DFT results

[PBEsol] ZrTiCoSi2 (100) surface (I-4m2, no. 119), 7.5 Å film: mean distance to the nearest neighbour = 2.442 Å, distance between the film's outermost nuclei = 6.281 Å, shortest distance between two atoms = 2.308 Å
[r2SCAN+D3(BJ)] TaWMo2S8 (Cm), sheet, 1 layer: mean distance to the nearest neighbour = 2.408 Å, height between the outermost atoms = 3.116 Å, lattice constant a = 3.225 Å, lattice constant b = 11.16 Å
[PBE] NiAl2, (001) film, about 12 Å thick ({001} on the underlying tetragonal axes), with In for the outermost Al: mean distance to the nearest neighbour = 2.596 Å, height between the outermost atoms = 11.67 Å, distance from a replaced site to the nearest atom of the rest of the film = 2.951 Å
[PBEsol] HfZr3 (0001) surface (P63/mmc, no. 194), 10.2 Å film: mean distance to the nearest neighbour = 3.008 Å, distance between the film's outermost nuclei = 7.454 Å, shortest distance between two atoms = 3.007 Å
[PBEsol] iron monoaluminide (FeAl) (Pm-3m, no. 221), (110) slab, 10.3 Å film: mean distance to the nearest neighbour = 2.445 Å, distance between the film's outermost nuclei = 8.587 Å, shortest distance between two atoms = 2.383 Å
[PBE+D3(BJ)] 3R-tantalum disulphide, atomically thin sheet, 3 layers: mean distance to the nearest neighbour = 2.470 Å, height between the outermost atoms = 15.09 Å, mean spacing of the layers = 5.973 Å
[PBEsol] NiFe (10-11) surface (R-3m, no. 166), 6.4 Å film: mean distance to the nearest neighbour = 2.407 Å, distance between the film's outermost nuclei = 5.616 Å, shortest distance between two atoms = 2.394 Å
[r2SCAN] Ag4SeTe (Pc), (010) surface, 8.7 Å film: mean distance to the nearest neighbour = 2.642 Å, distance between the film's outermost nuclei = 8.581 Å, shortest distance between two atoms = 2.501 Å
[PBE] TaNbO5 (010) surface (Cm, no. 8), 3.9 Å film: mean distance to the nearest neighbour = 1.857 Å, distance between the film's outermost nuclei = 2.235 Å, shortest distance between two atoms = 1.827 Å
[PBEsol] theta-aluminium oxide (100) surface (C2/m, no. 12), 22.9 Å film: mean distance to the nearest neighbour = 1.791 Å, distance between the film's outermost nuclei = 21.08 Å, shortest distance between two atoms = 1.752 Å
[PBEsol] Ru2HgSi (110) surface (P4/mmm, no. 123), 6.2 Å film: mean distance to the nearest neighbour = 2.532 Å, distance between the film's outermost nuclei = 4.617 Å, shortest distance between two atoms = 2.399 Å
[PBEsol] Cu4Al3 (100) surface (C2/m, no. 12), 4.2 Å film: mean distance to the nearest neighbour = 2.459 Å, distance between the film's outermost nuclei = 3.097 Å, shortest distance between two atoms = 2.451 Å
[PBEsol] WC-type NbN (P-6m2), (11-20) surface, 7.3 Å film: mean distance to the nearest neighbour = 2.131 Å, distance between the film's outermost nuclei = 5.682 Å, shortest distance between two atoms = 2.043 Å
[LDA] ZnTiMoO6 (010) surface (Cm, no. 8), 7.3 Å film: mean distance to the nearest neighbour = 1.800 Å, distance between the film's outermost nuclei = 5.989 Å, shortest distance between two atoms = 1.693 Å
[PBE] VNiSi (110) surface (F-43m, no. 216), 7.8 Å film: mean distance to the nearest neighbour = 2.320 Å, distance between the film's outermost nuclei = 5.955 Å, shortest distance between two atoms = 2.274 Å
[PBE+D3(BJ)] In4TeSe2S (Pm, no. 6), atomically thin sheet, 1 layer: mean distance to the nearest neighbour = 2.643 Å, height between the outermost atoms = 5.625 Å, lattice constant a = 4.066 Å, lattice constant b = 7.002 Å
[PBE+D3(BJ)] W2MoS5Se (Cm, no. 8), atomically thin sheet, 2 layers: mean distance to the nearest neighbour = 2.419 Å, height between the outermost atoms = 9.430 Å, mean spacing of the layers = 6.121 Å
[PBEsol] hafnium oxysulfide (HfOS) (P213, no. 198), (001) slab, 11.3 Å film: mean distance to the nearest neighbour = 2.167 Å, distance between the film's outermost nuclei = 9.818 Å
[r2SCAN] HfTe2 (Fd-3m), (001) surface, 5.6 Å film: mean distance to the nearest neighbour = 2.768 Å, distance between the film's outermost nuclei = 3.395 Å, shortest distance between two atoms = 2.767 Å
[PBEsol] δ′-dititanium nitride (001) surface, 4.4 Å film: mean distance to the nearest neighbour = 2.077 Å, distance between the film's outermost nuclei = 2.516 Å, shortest distance between two atoms = 2.073 Å
[PBEsol] C40 NbSi2 (P6222), (0001) surface, 6.6 Å film: mean distance to the nearest neighbour = 2.578 Å, distance between the film's outermost nuclei = 4.452 Å, shortest distance between two atoms = 2.552 Å
[PBEsol] α-moly disilicide (001) surface (I4/mmm, no. 139), 15.6 Å film: mean distance to the nearest neighbour = 2.556 Å, distance between the film's outermost nuclei = 14.13 Å, shortest distance between two atoms = 2.500 Å
[PBE] cerium(IV) oxide (CeO2) (I41/amd, no. 141), (001) slab, 5.9 Å film: mean distance to the nearest neighbour = 2.224 Å, distance between the film's outermost nuclei = 3.851 Å, shortest distance between two atoms = 2.214 Å
[PBE] PrAg2Si2 (100) surface (I4/mmm, no. 139), 4.2 Å film: mean distance to the nearest neighbour = 2.571 Å, distance between the film's outermost nuclei = 2.224 Å, shortest distance between two atoms = 2.363 Å
[PBE] RhCoAl2 (110) surface (P4/mmm, no. 123), 8.3 Å film: mean distance to the nearest neighbour = 2.477 Å, distance between the film's outermost nuclei = 6.341 Å, shortest distance between two atoms = 2.403 Å
[PBEsol] AuGaAl (11-20) surface (R-3m, no. 166), 6.4 Å film: mean distance to the nearest neighbour = 2.605 Å, distance between the film's outermost nuclei = 4.497 Å, shortest distance between two atoms = 2.578 Å
[PBEsol] fcc cobalt metal (111) surface, 4.0 Å film: mean distance to the nearest neighbour = 2.358 Å, distance between the film's outermost nuclei = 1.888 Å, shortest distance between two atoms = 2.358 Å
[PBE] fcc palladium (111) surface, 11.4 Å film: mean distance to the nearest neighbour = 2.785 Å, distance between the film's outermost nuclei = 9.106 Å, shortest distance between two atoms = 2.781 Å
[PBEsol] HfMoN2 (11-20) surface (P-6m2, no. 187), 4.5 Å film: mean distance to the nearest neighbour = 2.032 Å, distance between the film's outermost nuclei = 2.986 Å, shortest distance between two atoms = 2.006 Å
[PBEsol] MgZnO2, (010) film, about 11 Å thick ({10-10} on the underlying hexagonal axes), with Cu for the outermost Mg: mean distance to the nearest neighbour = 1.913 Å, height between the outermost atoms = 9.242 Å, distance from a replaced site to the nearest atom of the rest of the film = 1.837 Å
[PBEsol] TiCoSi (100) surface (Pnma, no. 62), 12.1 Å film: mean distance to the nearest neighbour = 2.328 Å, distance between the film's outermost nuclei = 11.93 Å, shortest distance between two atoms = 2.172 Å
[PBE] LiCoO2 (P63mc), (11-20) surface, 4.3 Å film: mean distance to the nearest neighbour = 1.842 Å, distance between the film's outermost nuclei = 2.720 Å, shortest distance between two atoms = 1.781 Å